Computed values

Formula; Space group; System; Method; Result
Sn4Ge5Si7; Cm, No. 8; C-for-Si substitution (site 1 of 7), 1/14 substitution; r²SCAN; substitution energy 2.13 eV
MgNiP2O7; C2, No. 5; -; LDA+U; maximum site-projected spin moment 1.777 μ_B
Zn4Hf3SnO12; P-1, No. 2; -; MACE-MPA-0 (machine-learned potential); formation energy -2.47 eV/atom
KLiZnO2; C2/m, No. 12; (1 1 0) surface, 9.4 Å slab; PBEsol+U; electron affinity χ 1.96 eV
KVCl6; F-43m; neutral V vacancy, 32-atom cell, from the pure elements; r²SCAN; formation energy 7.01 eV
Cr3GaTiSe8; R3m, No. 160; neutral missing Cr atom, simulation box of 26 atoms; PBEsol+DMFT; "largest persistent d-electron local moment in the paramagnet 3.199 μ_B; largest instantaneous d-shell magnetic moment 3.422 μ_B"
Cs4RbCuSb2; R-3m, No. 166; -; revM06; calculated energy band gap 2.30 eV
GaS2; P-1, No. 2; -; HSE06+D3(BJ); "calculated maximum bandgap in the neighbourhood of the Fermi energy 2.160 eV; calculated energy of the lowest unoccupied state relative to the highest occupied state 2.160 eV"